Calculated properties

BaSnS2 (P21/c), start: r²SCAN
functional: GW (G0W0 from r2SCAN)
computed band gap: 2.8 eV
measured: band gap = 2.4 eV (monoclinic)